gas-phase negative ion formation via e⁻ + InCl₃(CO) → InCl₂(CO)⁻ + Cl; ωB97M-V//ωB97X-D3(BJ) (remark: not checked against measurements); thermochemical threshold at 0 K 0.61 eV
4H-silicon carbide (P6₃mc), Ir interstitial (Irᵢ), spin state with total moment 1 μB for defect charge 0 and 0 μB for defect charge -1; r2SCAN (remark: such values missed their lab check); full width at half maximum of the emission band at 0 K for electron capture at charge 0 0.33 eV; photoluminescence linewidth at 0 K for recombination of a valence-band hole with the defect in charge state -1 0.30 eV
methylated amorphous SiO2 (a model of SiOCH), with 2.8 Si-CH3 and 1.4 OH per nm², reaction O-H* + AlMe2(OiPr) → O-AlMe(OiPr)* + CH4 (AlMe2(OiPr) = isopropoxodimethylaluminium), 1.45 nm² cell, gas at 10 Pa; transition-state theory on optB88-vdW//r2SCAN+rVV10 (remark: r2SCAN+rVV10 missed its lab check on sticking probabilities; one patch of a glass that a learned potential made; the slab may have a lower form; with estimated vibrations); log₁₀ of the net reaction rate per surface site (s⁻¹) at 150 °C, side reactions ignored 3.8; log₁₀ of the net reaction rate per surface site (s⁻¹) at 250 °C, side reactions ignored 2.3; log₁₀ of the net reaction rate per surface site (s⁻¹) at 350 °C, side reactions ignored 1.1; log₁₀ of the net reaction rate per surface site (s⁻¹) at 450 °C, side reactions ignored 0.4
amorphous In-Ga-Zn-O (In:Ga:Zn = 10:1:1), O atom (bonded to 3 In at 2.08 to 2.17 Å), melt-quench model no. 3, without defects; HSE06 on r2SCAN geometries (remark: such values missed their lab check; a learned potential made the glass); C_Q (e²qQ/h) of ¹⁷O 3.37 MHz